{"compound": "wurtzite GaN", "space_group": "P6₃mc", "system": "defect pair of a Li substitutional on Ga and a Fe substitutional on Ga (Li_{Ga}–Fe_{Ga}), charge 0, spin 5/2, about C1 symmetry, nucleus: Fe with 4 N at 1.85 to 1.95 Å, part of the defect and with the most spin", "method": "r²SCAN on HSE06 geometries", "remark": "transition-metal guests' couplings missed their lab check; the ground state is unsure; may be spin-contaminated; the orbital term is left out, and may be large", "⁵⁷Fe isotropic HFC constant [MHz]": -8.56, "anisotropic ⁵⁷Fe hyperfine coupling constant b (A∥ = a + 2b) [MHz]": -1.43}